DFT results

Task: estimate the LAK result for orthorhombic HfTiV2O8 [Imm2, no. 44].
Answer: DOS within ~0.4 eV of EF 0.299 states/eV per atom, spin polarisation of the electronic states near the Fermi level 99.98 % and maximum atom-resolved spin moment 1.090 μB

Task: estimate the r2SCAN+rVV10 result for tetragonal Co2Pd3Si10 [I4/mmm, no. 139].
Answer: DOS within ~0.4 eV of EF 0.237 states/eV per atom

Q: What does LDA give for hexagonal ScIr6AsP3 [P-6, no. 174]?
A: The DOS within ~0.4 eV of EF is 0.432 states/eV per atom.

Q: What does LAK give for orthorhombic Hf2ZrNbO8 [Amm2, no. 38] (remark: doubtful: the average over energy may be far from the value at the Fermi level itself, and can even change the other way)?
A: The DOS within ~0.4 eV of EF is 0.305 states/eV per atom.

Q: What does PBEsol give for monoclinic RuCo3NiSi10 [Cm, no. 8]?
A: The DOS within ~0.4 eV of EF is 0.352 states/eV per atom.

Task: estimate the PBEsol result for ZrTi7N8 [C2/m] (-1% biaxial strain in the (001) plane).
Answer: DOS within ~0.4 eV of EF 0.393 states/eV per atom, strain energy 3.505 meV atom⁻¹ and half-trace of the in-plane stress tensor (compression negative) -5.716 GPa

Task: estimate the LDA result for tetragonal Sn [P4/nmm, no. 129] (uniaxial ε_[001] = +2%, ε⊥ = 0).
Answer: DOS within ~0.4 eV of EF 0.564 states/eV per atom, strain energy -2.137 meV atom⁻¹ and uniaxial tensile stress (negative in compression) 2.508 GPa

Q: What does r2SCAN give for Rh5PtB6 [R32] (+1% biaxial strain in the (0001) plane, other dimensions held)?
A: The DOS within ~0.4 eV of EF is 0.227 states/eV per atom.

Task: estimate the r2SCAN result for trigonal GeSi2C2Sn [P3m1, no. 156].
Answer: DOS within ~0.4 eV of EF 0.226 states/eV per atom

Task: estimate the rVV10 result for trigonal Sn4C9Si3 [P3m1, no. 156] (biaxial ε∥ = +1.6%, (0001) plane).
Answer: DOS within ~0.4 eV of EF 0.156 states/eV per atom, strain energy 6.731 meV atom⁻¹ and half-trace of the in-plane stress tensor (compression negative) 4.850 GPa

Task: estimate the GFN1-xTB (tight binding) result for NbTi3O8 [P2/m] (+2% biaxial strain in the (010) plane).
Answer: DOS within ~0.4 eV of EF 0.278 states/eV per atom, strain energy 4.576 meV atom⁻¹ and half-trace of the in-plane stress tensor (compression negative) 4.040 GPa

Task: estimate the r2SCAN result for linnaeite (Co3S4) (biaxial ε∥ = +2.25%, (001) plane).
Answer: DOS within ~0.4 eV of EF 0.640 states/eV per atom, strain energy 6.673 meV atom⁻¹ and half-trace of the in-plane stress tensor (compression negative) 3.210 GPa

Q: What does PBE give for monoclinic HfTi2Nb3C5N [Cm, no. 8] ([001]–[010] shear strain: +4.5%)?
A: The DOS within ~0.4 eV of EF is 0.300 states/eV per atom, the strain energy is 15.27 meV atom⁻¹ and the shear stress τ is 9.944 GPa.

Q: What does RPBE give for monoclinic Hf2Ta3WC6 [Cm, no. 8]?
A: The DOS within ~0.4 eV of EF is 0.317 states/eV per atom.

Task: estimate the PBEsol result for tetragonal AgCrF3 [I4/mcm, no. 140].
Answer: DOS within ~0.4 eV of EF 0.270 states/eV per atom, spin polarisation of the electronic states near the Fermi level 77.27 % and maximum atom-resolved spin moment 2.993 μB

Q: What does r2SCAN give for rhombohedral La3Pt2 [R-3, no. 148] (using the La3Rh2 cell parameters)?
A: The DOS within ~0.4 eV of EF is 0.869 states/eV per atom.

Task: estimate the PBEsol result for rhombohedral TaAl5 [R-3c, no. 167] (uniaxial ε_[0001] = +2.25%, ε⊥ = 0).
Answer: DOS within ~0.4 eV of EF 0.300 states/eV per atom and uniaxial tensile stress (negative in compression) 5.672 GPa

Task: estimate the rSCAN result for monoclinic RuRhAl2 [P2/m, no. 10] (chemically ordered, P2/m).
Answer: DOS within ~0.4 eV of EF 0.323 states/eV per atom

Q: What does r2SCAN+rVV10 give for orthorhombic Ti2CN [Cmmm, no. 65]?
A: The DOS within ~0.4 eV of EF is 0.306 states/eV per atom.

Q: What does optB88-vdW give for monoclinic Mo4SeTe7 [Pm, no. 6] (+0.5% [100] uniaxial strain)?
A: The DOS within ~0.4 eV of EF is 0.376 states/eV per atom.

Task: estimate the LAK result for trigonal HfZr2N3 [P-3m1, no. 164] (using the HfTi2N3 cell parameters).
Answer: DOS within ~0.4 eV of EF 0.243 states/eV per atom

Task: estimate the rev-vdW-DF2 result for monoclinic W2SeTe3 [Pm, no. 6] (+3% [010] uniaxial strain).
Answer: DOS within ~0.4 eV of EF 0.278 states/eV per atom, strain energy 7.305 meV atom⁻¹ and uniaxial tensile stress (negative in compression) 3.124 GPa

Q: What does LDA give for monoclinic PtSSe [C2, no. 5]?
A: The DOS within ~0.4 eV of EF is 0.205 states/eV per atom.

Q: What does PBEsol+D3 give for GaB2N3 [P-6m2]?
A: The DOS within ~0.4 eV of EF is 0.238 states/eV per atom.